Computed values

formula & system & functional & remark & result \\
\hline
hydrogenated amorphous SiC with 42 atomic percent hydrogen (simulated as Si₄₀C₄₄H₆₀) & reaction Si-CH3 + H2S → Si-SH + CH4 of one molecule with one Si-CH3 bond, at one 1.89 Å bond picked as typical, with the attacked Si bonded to 4 C, and the leaving C to 3 H and 1 Si at angles of 111°, 111° and 112° to the bond, at the transition state & r²SCAN+rVV10 & the glass is a bond-switching model & Bader charge on the attacked Si atom 2.62 e; Bader charge on the leaving C atom -0.32 e; net Bader charge on the reacting molecule's S -0.50 e; q_Bader(transferred H) 0.10 e \\
amorphous Hf2Si2O5N2 & reaction Si-O + HBr → Si-Br + H-O of one molecule with one Si-O bond, at one 1.64 Å bond picked for a low transition state, with the attacked Si bonded to 4 O, and the leaving O to 2 Si at an angle of 135° to the bond, before the molecule comes & r²SCAN+rVV10 & a learned potential made the glass & Bader charge on the attacked Si atom 3.26 e; Bader charge on the leaving O atom -1.64 e \\
amorphous SiO₂ with one OH group per six Si atoms (Si₃₆O₇₅H₆ model) & reaction Si-O + CH3OH → Si-OCH3 + H-O of one molecule with one Si-O bond, at one 1.64 Å bond picked as typical, with the attacked Si bonded to 4 O, and the leaving O to 2 Si at an angle of 132° to the bond, with the molecule beside it, before it reacts & r²SCAN+rVV10 & the glass is a bond-switching model & Bader charge on the attacked Si atom 3.27 e; Bader charge on the leaving O atom -1.63 e; net Bader charge on the reacting molecule's O -1.17 e; q_Bader(transferred H) 0.61 e \\
a-SiOCN (11 at.% H, Si₄₀O₄₀N₁₈C₁₀H₁₄ supercell) & reaction Si-C + CH3OH → Si-OCH3 + H-C of one molecule with one Si-C bond, at one 1.91 Å bond picked for a low transition state, with the attacked Si bonded to 1 O and 3 C, and the leaving C to 4 Si at angles of 106°, 107° and 122° to the bond, at the transition state & r²SCAN+rVV10 & the glass is a bond-switching model & Bader charge on the attacked Si atom 2.90 e; Bader charge on the leaving C atom -2.53 e; net Bader charge on the reacting molecule's O -1.30 e; q_Bader(transferred H) 0.39 e \\
amorphous silicon oxycarbide with 9% C and no H (modelled as Si42C10O64) & reaction Si-C + CH3OH → Si-OCH3 + H-C of one molecule with one Si-C bond, at one 1.94 Å bond picked for a low transition state, with the attacked Si bonded to 3 O and 1 C, and the leaving C to 4 Si at angles of 106°, 110° and 114° to the bond, with the molecule beside it, before it reacts & r²SCAN+rVV10 & the glass is a bond-switching model & Bader charge on the attacked Si atom 3.09 e; Bader charge on the leaving C atom -2.71 e; net Bader charge on the reacting molecule's O -1.21 e; q_Bader(transferred H) 0.63 e \\
a-SiO₂ with a low mass density & reaction Si-O + HCl → Si-Cl + H-O of one molecule with one Si-O bond, at one 1.62 Å bond picked for a low transition state, with the attacked Si bonded to 4 O, and the leaving O to 2 Si at an angle of 129° to the bond, before the molecule comes & r²SCAN+rVV10 & the glass is a bond-switching model & Bader charge on the attacked Si atom 3.26 e; Bader charge on the leaving O atom -1.63 e \\
vitreous Si₂N₂O & reaction Si-O + CH3OH → Si-OCH3 + H-O of one molecule with one Si-O bond, at one 1.61 Å bond picked as typical, with the attacked Si bonded to 3 O and 1 N, and the leaving O to 2 Si at an angle of 114° to the bond, before the molecule comes & r²SCAN+rVV10 & a learned potential made the glass & Bader charge on the attacked Si atom 3.18 e; Bader charge on the leaving O atom -1.63 e \\
Si₅₂N₅₆H₁₆ supercell representing Si-rich amorphous SiN:H with 13 at% H & reaction Si-H + HBr → Si-Br + H2 of one molecule with one Si-H bond, at one 1.49 Å bond picked as typical, with the attacked Si bonded to 2 H and 2 N, and the leaving H to 1 Si, in the product & r²SCAN+rVV10 & the glass is a bond-switching model & Bader charge on the attacked Si atom 2.90 e; net Bader charge on the reacting molecule's Br -0.70 e \\
boron-doped amorphous silica (4 B per 15 Si, Si₃₀B₈O₇₂ supercell) & reaction Si-O + NH3 → Si-NH2 + H-O of one molecule with one Si-O bond, at one 1.62 Å bond picked for a low transition state, with the attacked Si bonded to 4 O, and the leaving O to 1 B and 1 Si at an angle of 126° to the bond, at the transition state & r²SCAN+rVV10 & the glass is a bond-switching model; the highest of 2 saddles; a higher saddle may lie on the way & Bader charge on the attacked Si atom 3.23 e; Bader charge on the leaving O atom -1.48 e; net Bader charge on the reacting molecule's N -1.62 e; q_Bader(transferred H) 0.63 e \\
amorphous SiOₓ with x = 1.75 (modelled as Si40O70) & reaction Si-O + HBr → Si-Br + H-O of one molecule with one Si-O bond, at one 1.63 Å bond picked for a low transition state, with the attacked Si bonded to 3 O and 1 Si, and the leaving O to 2 Si at an angle of 129° to the bond, at the transition state & r²SCAN+rVV10 & the glass is a bond-switching model; the highest of 2 saddles & Bader charge on the attacked Si atom 2.38 e; Bader charge on the leaving O atom -1.53 e; net Bader charge on the reacting molecule's Br -0.67 e; q_Bader(transferred H) 0.68 e \\
Si₃₆F₈O₆₈ model of FSG (SiOF) containing 7 atom % F & reaction Si-O + H2S → Si-SH + H-O of one molecule with one Si-O bond, at one 1.61 Å bond picked as typical, with the attacked Si bonded to 4 O, and the leaving O to 2 Si at an angle of 168° to the bond, with the molecule beside it, before it reacts & r²SCAN+rVV10 & the glass is a bond-switching model & Bader charge on the attacked Si atom 3.28 e; Bader charge on the leaving O atom -1.64 e; net Bader charge on the reacting molecule's S 0.08 e; q_Bader(transferred H) -0.02 e \\
vitreous La₂Si₂O₇ & reaction Si-O + NH3 → Si-NH2 + H-O of one molecule with one Si-O bond, at one 1.61 Å bond picked as typical, with the attacked Si bonded to 4 O, and the leaving O to 1 Si and 2 La at angles of 95° and 139° to the bond, in the product & r²SCAN+rVV10 & a learned potential made the glass; other bonds change too; the attacked bond doesn't fully break & Bader charge on the attacked Si atom 3.20 e; Bader charge on the leaving O atom -1.44 e; net Bader charge on the reacting molecule's N -1.56 e; q_Bader(transferred H) 0.63 e \\
OSG network (SiCOH) of composition Si₃₂C₁₆O₄₈H₃₂ whose bridging units are 25% CH₂ & reaction Si-O + H2S → Si-SH + H-O of one molecule with one Si-O bond, at one 1.62 Å bond picked as typical, with the attacked Si bonded to 4 O, and the leaving O to 2 Si at an angle of 136° to the bond, in the product & r²SCAN+rVV10 & the glass is a bond-switching model & Bader charge on the attacked Si atom 3.13 e; Bader charge on the leaving O atom -1.49 e; net Bader charge on the reacting molecule's S -0.68 e; q_Bader(transferred H) 0.68 e \\